DFT results

| compound | space group | method | result |
|---|---|---|---|
| PtIr₂Sc₄ | R3̄m, rhombohedral | DFT-r2SCAN | ε″ (interband, 3 eV) 9.4; ε″ (interband, 5 eV) 13 |
| Al₁₂Pd₇Ca₂ | P6̄, hexagonal | DFT-r2SCAN | ε″ (interband, 0.5 eV) 80; ε″ (interband, 0.75 eV) 42; ε″ (interband, 1 eV) 34; ε″ (interband, 1.25 eV) 30; ε″ (interband, 1.5 eV) 25; ε″ (interband, 2 eV) 18 |
| CsRu2As2 | I4/mmm | DFT-r2SCAN | ε″ (interband, 0.5 eV) 12; ε″ (interband, 0.75 eV) 8.1; ε″ (interband, 1 eV) 9.1; ε″ (interband, 1.25 eV) 5.4; ε″ (interband, 1.5 eV) 5.0; ε″ (interband, 2 eV) 10 |
| In₄Au₃Ca₂Si₂ | Cmmm, orthorhombic | DFT-r2SCAN | ε″ (interband, 3 eV) 14; ε″ (interband, 5 eV) 4.4 |